Formula & Space group & Functional & Result & observed \\
\hline
CaCu3Ge4O12 & Im-3, cubic & r²SCAN+U+rVV10 & crystal density 6.34 g/cm3; decomposition energy (negative if stable) 17 meV atom⁻¹ & - \\
Cd5Rh2 & Pbam, orthorhombic & r²SCAN & crystal density 9.65 g/cm3; decomposition energy (negative if stable) -22 meV atom⁻¹; atomization energy per atom 2.52 eV per atom; density of states at the Fermi level 0.40 per eV per atom & - \\
Cd2P3SbSi2 & C2, monoclinic & r²SCAN & crystal density 4.43 g/cm3; decomposition energy (negative if stable) 52 meV atom⁻¹; atomization energy per atom 3.20 eV per atom & - \\
Ga2MgN4Sn & I-42m, tetragonal & r²SCAN & crystal density 5.59 g/cm3; decomposition energy (negative if stable) 44 meV atom⁻¹; atomization energy per atom 4.26 eV per atom & - \\
fluorite calcium fluoride & - & r²SCAN+rVV10 & crystal density 3.26 g/cm3; decomposition energy (negative if stable) -1358 meV atom⁻¹; atomization energy per atom 5.62 eV per atom & density 3.2 g/cm³ (fluorite, specific gravity), cohesive energy 1548 kJ/mol (298 K, enthalpy of atomization at 25 C) \\
CsSc2F7 & Cmmm & r²SCAN+rVV10 & crystal density 4.02 g/cm3; decomposition energy (negative if stable) 1 meV atom⁻¹; atomization energy per atom 5.64 eV per atom & - \\
CoGaMn & I4mm, tetragonal & r²SCAN & crystal density 7.93 g/cm3; decomposition energy (negative if stable) -6 meV atom⁻¹; atomization energy per atom 3.84 eV per atom; density of states at the Fermi level 0.17 per eV per atom & - \\
BaMgO8Si2Sr2 & P-3m1, trigonal & r²SCAN & crystal density 4.72 g/cm3; decomposition energy (negative if stable) -16 meV atom⁻¹; atomization energy per atom 6.07 eV per atom & - \\
Cs2Al2Sb2O7 & P-3m1 & r²SCAN & crystal density 4.41 g/cm3; decomposition energy (negative if stable) -46 meV atom⁻¹; atomization energy per atom 4.90 eV per atom & - \\
Sb2Se2Te & R-3m, rhombohedral & r²SCAN+rVV10 & crystal density 6.07 g/cm3; decomposition energy (negative if stable) 47 meV atom⁻¹; atomization energy per atom 2.89 eV per atom & - \\
Cs2Pd3 & R-3m, rhombohedral & r²SCAN & crystal density 5.77 g/cm3; decomposition energy (negative if stable) 165 meV atom⁻¹; atomization energy per atom 2.62 eV per atom; density of states at the Fermi level 0.47 per eV per atom & - \\
mitscherlichite (K2CuCl4·2H2O) & - & r²SCAN+rVV10 & crystal density 2.52 g/cm3; decomposition energy (negative if stable) -3 meV atom⁻¹; atomization energy per atom 3.42 eV per atom & density 2.392 g/cm³ \\